Computed values

- B27 HfB, element: B, temperature: 1200, vacancies: 2: PET-MAD, by classical dynamics (remark: an upper limit) log10 of the B tracer diffusion coefficient (or its upper bound) at 1200 K with 2% B vacancies, from MD with a universal interatomic potential -8.05 cm²/s